DFT results

PBEsol predicts that B at the (10-11)[1-210] symmetric tilt grain boundary in hcp Ru (1.52 solute atoms per nm²) (remark: the same calculation in r2SCAN missed its lab check) has a min. E_seg, E(most stable segregation site) − E(most stable site in bulk Ru) of -0.54 eV.